First-principles data

Task: estimate the r2SCAN result for hexagonal-diamond Ge in P63/mmc (+0.75% biaxial strain in the (0001) plane).
Answer: energy relative to the unstrained cell 1.453 meV/atom and mean in-plane stress, positive in tension 1.292 GPa

Task: estimate the PBEsol result for GeSSe in Cc, #9 (under uniaxial strain of -3% in the [001] direction).
Answer: energy relative to the unstrained cell 2.771 meV/atom and uniaxial stress, positive in tension -1.129 GPa

Q: What does EAM (force field) give for CoNiCu in Cm, #8 (under uniaxial strain of -2% in the [010] direction)?
A: The energy relative to the unstrained cell is 3.060 meV/atom and the uniaxial stress, positive in tension is -4.516 GPa.

Q: What does SevenNet-l3i5 (machine-learned potential) give for CoPtNi2Si4 in Pm, #6 (+1% biaxial strain parallel to (001))?
A: The energy relative to the unstrained cell is 1.470 meV/atom and the mean in-plane stress, positive in tension is 1.829 GPa.

Task: estimate the PET-OMAD-S (machine-learned potential) result for CoAs2 in Pnnm (+2% uniaxial strain along [100]).
Answer: energy relative to the unstrained cell 2.946 meV/atom and uniaxial stress, positive in tension 3.180 GPa

Q: What does PET-MAD-S 1.6 (machine-learned potential) give for rammelsbergite (NiAs2) in Pnnm (-0.8% biaxial strain in the (001) plane)?
A: The energy relative to the unstrained cell is 1.376 meV/atom and the mean in-plane stress, positive in tension is -1.709 GPa.

Task: estimate the GFN1-xTB (tight binding) result for Ge5Si3 in R3m, #160 (under uniaxial strain of +0.75% in the [0001] direction).
Answer: energy relative to the unstrained cell 0.468 meV/atom and uniaxial stress, positive in tension 0.848 GPa

Q: What does SevenNet-0+D3(BJ) (machine-learned potential) give for In3GaO6 in R3 (+3.6% shear strain between [0001] and [11-20])?
A: The energy relative to the unstrained cell is 2.725 meV/atom and the shear stress is 1.992 GPa.

Task: estimate the PET-OMat-S (machine-learned potential) result for Zr2TaMoC4 in C2/m, #12 (+1.5% biaxial strain parallel to (100)).
Answer: energy relative to the unstrained cell 8.280 meV/atom and mean in-plane stress, positive in tension 7.412 GPa

Q: What does PBEsol give for a sheet of HfS2 (+2% uniaxial strain along a shortest lattice vector)?
A: The energy relative to the unstrained cell is 3.508 meV/atom and the uniaxial stress, positive in tension is 1.545 N/m.

Q: What does MACE-MPA-0 (machine-learned potential) give for HfIr3Rh3As4 in Amm2, #38 (-2% biaxial strain parallel to (100))?
A: The energy relative to the unstrained cell is 7.361 meV/atom and the mean in-plane stress, positive in tension is -3.858 GPa.

Q: What does PBEsol give for Ba3WO6 in R-3 (+1.6% biaxial strain in the (0001) plane, other dimensions held)?
A: The energy relative to the unstrained cell is 4.939 meV/atom and the mean in-plane stress, positive in tension is 2.970 GPa.

Q: What does PET-OMAD-S+D3(BJ) (machine-learned potential) give for Hg4GeS6 in Cc, #9 (+1.5% biaxial strain parallel to (001))?
A: The energy relative to the unstrained cell is 2.237 meV/atom and the mean in-plane stress, positive in tension is 1.077 GPa.

Task: estimate the rev-vdW-DF2 result for Ga2AsBr in R3m, #160 (+1% biaxial strain parallel to (0001)).
Answer: energy relative to the unstrained cell 1.167 meV/atom and mean in-plane stress, positive in tension 0.747 GPa

Q: What does GFN1-xTB (tight binding) give for boron nitride (BN) in Fmm2, #42 (under uniaxial strain of +2% in the [010] direction)?
A: The energy relative to the unstrained cell is 0.112 meV/atom and the uniaxial stress, positive in tension is 0.184 GPa.

Q: What does SevenNet-l3i5 (machine-learned potential) give for WReO6 in P4/mmm, #123 (+2.4% shear, axes [001] and [100])?
A: The energy relative to the unstrained cell is 1.439 meV/atom and the shear stress is 1.373 GPa.